DFT results

[Co(C4H4NO2)(H2O)5]+ in aqueous media, octahedral, quartet, ligand bound by 1 amide N; ligand, in any protonation state: succinimidate; B3LYP-D4/C-PCM with no outer waters; harmonic frequency of the highest-energy normal mode 3829 cm-1
aqueous [AsO2(C2H3O2)(OH)]⁻, distorted tetrahedral, singlet, ligand bound by 1 carboxyl O; ligand, in any protonation state: acetate; B3LYP-D4/C-PCM with no outer waters; harmonic frequency of the highest-energy normal mode 3740 cm-1
aqueous-phase [Nb(C4H4O6)(OH)3(H2O)], distorted octahedral, singlet, ligand bound by 1 alcohol O and 1 carboxyl O, protonated at alcohol O and carboxyl O; ligand, in any protonation state: L-tartrate; B3LYP-D4/C-PCM with no outer waters; harmonic frequency of the highest-energy normal mode 3803 cm-1
aqueous [TaO(C2H4NO2)2(OH)(H2O)], distorted pentagonal bipyramidal, singlet, ligand bound by 2 amine N and 2 carboxyl O; ligand, in any protonation state: glycinate; B3LYP-D4/C-PCM with no outer waters; harmonic frequency of the highest-energy normal mode 3828 cm-1
aqueous [CeF2(OH)(H2O)2], distorted trigonal bipyramidal, doublet; B3LYP-D4/C-PCM with no outer waters; harmonic frequency of the highest-energy normal mode 3840 cm-1
[Mn(HO2)2(H2O)4]+ in aqueous media, octahedral, quintet, ligand bound by 2 O, protonated at O ×2; ligand, in any protonation state: peroxide; B3LYP-D4/C-PCM with no outer waters; harmonic frequency of the highest-energy normal mode 3831 cm-1
[Ce(SO4)(H2O)7]+ in aqueous media, dodecahedral, doublet, ligand bound by 1 sulfuryl O; ligand, in any protonation state: sulfate; B3LYP-D4/C-PCM with no outer waters; harmonic frequency of the highest-energy normal mode 3840 cm-1
[GaF4(H2O)2]− in water, octahedral structure, 2S + 1 = 1; B3LYP-D4/C-PCM with no outer waters; harmonic frequency of the highest-energy normal mode 3825 cm-1